DFT results

With r2SCAN, we obtain for Pt2LaCaP2 (space group P-3m1) a states at Fermi level with spin-orbit coupling of 0.20 per eV per atom and a cohesive energy with spin-orbit coupling of 5.24 eV/atom.
With r2SCAN, we obtain for WPbBa2O6 (space group C2/m) a nearest neighbours (W–O) of 1.93 Å, a nearest neighbours (Pb–O) of 2.48 Å and a nearest neighbours (Ba–O) of 2.67 Å.